The (010) surface of AgMgInSe3 [Cm] was studied in r²SCAN+rVV10, where its surface energy equals 0.50 J/m².
Within r²SCAN+rVV10, the (001) surface plane of CuGa$_{2}$AsTe$_{2}$ [No. 119] (remark: may be polar) is found to have a surface energy of 1.15 J/m².
Within r²SCAN, the (101) surface plane of Ca$_{2}$Pd$_{2}$Cd [No. 15] is found to have a surface energy of 0.80 J/m².
Within r²SCAN, the (111) surface plane of Zr$_{3}$Si [No. 86] is found to have a surface energy of 1.95 J/m².
The (110) surface plane of ScIn$_{2}$ [No. 65] was studied in r²SCAN, where its surface energy equals 1.05 J/m².
Within r²SCAN+rVV10, the (210) surface of Hf2Sn [Pnma] is found to have a surface energy of 1.76 J/m².
The (33-1) surface plane of MgCd$_{2}$Te$_{3}$ [No. 9] was studied in r²SCAN, where its surface energy equals 0.31 J/m².
Within PBEsol, the (001) surface plane of pseudobrookite cobalt dititanate is found to have a surface energy of 0.82 J/m².
Within r²SCAN+rVV10, the (001) surface plane of Ta$_{2}$NiAs [No. 11] (spin-restricted) is found to have a surface energy of 2.50 J/m².
Within r²SCAN, the (0001) surface plane of Sr$_{3}$GeN$_{3}$ [No. 148] is found to have a surface energy of 0.70 J/m².
The (021) surface plane of Sr$_{2}$Y$_{3}$Te$_{6}$ [No. 12] was studied in r²SCAN+rVV10, where its surface energy equals 0.59 J/m².
The (111) surface plane of Mn$_{2}$CoB$_{2}$ [No. 127] was studied in r²SCAN, where its surface energy equals 2.99 J/m².
Within r²SCAN+rVV10, the (101) surface of InSbSe [Pnma] is found to have a surface energy of 0.30 J/m².
Within r²SCAN+rVV10, the (103) surface plane of AgCu$_{2}$SbTe$_{4}$ [No. 121] is found to have a surface energy of 0.45 J/m².
Within r²SCAN, the (11-20) surface plane of Sr$_{2}$Mg$_{16}$In [No. 160] is found to have a surface energy of 0.72 J/m².
Within r²SCAN, the (10-10) surface plane of Mn$_{5}$Ge$_{3}$ [No. 193] is found to have a surface energy of 1.38 J/m².
The (110) surface plane of Ca$_{3}$Zr$_{2}$O$_{7}$ [No. 139] was studied in r²SCAN, where its surface energy equals 0.60 J/m².
The (102) surface plane of Hf$_{4}$GaSi [No. 124] was studied in r²SCAN, where its surface energy equals 2.28 J/m².
Within r²SCAN+rVV10, the (150) surface plane of β-tungsten monoboride is found to have a surface energy of 3.17 J/m².
Within r²SCAN, the (0001) surface of C14 ScFe2 [P63/mmc] is found to have a surface energy of 2.07 J/m².
The (123) surface plane of kesterite Cu$_{2}$BeSnS$_{4}$ was studied in r²SCAN (remark: may be polar), where its surface energy equals 0.58 J/m².
The (001) surface of In3GaSb4 [I-42m] was studied in r²SCAN+rVV10, where its surface energy equals 0.73 J/m².
The (111) surface plane of alpha-cadmium diphosphide was studied in r²SCAN (remark: may be polar), where its surface energy equals 0.69 J/m².
Within r²SCAN, the (171) surface plane of Hf$_{2}$CuGe$_{4}$ [No. 63] is found to have a surface energy of 1.42 J/m².
Within r²SCAN, the (151) surface plane of Mn$_{2}$Rh [No. 63] is found to have a surface energy of 2.04 J/m².
Within r²SCAN+U, the (11-20) surface plane of MgNi$_{2}$F$_{6}$ [No. 162] is found to have a surface energy of 0.84 J/m².
Within r²SCAN, the (01-12) surface plane of Ti$_{5}$Al$_{2}$CN$_{2}$ [No. 166] is found to have a surface energy of 1.88 J/m².
Within r²SCAN, the (310) surface plane of A15 Ta$_{3}$Sn is found to have a surface energy of 2.22 J/m².
Within r²SCAN, the (100) surface plane of Sc$_{3}$TaRu$_{4}$ [No. 139] is found to have a surface energy of 2.36 J/m².
The (100) surface plane of Ba$_{4}$Hf$_{3}$TiO$_{12}$ [No. 123] was studied in r²SCAN, where its surface energy equals 1.18 J/m².
Within r²SCAN, the (221) surface plane of BaCd [No. 221] (remark: perhaps lowered by a distortion) is found to have a surface energy of 0.51 J/m².
The (110) surface of MgZn2BeO4 [I-42m] was studied in r²SCAN, where its surface energy equals 1.30 J/m².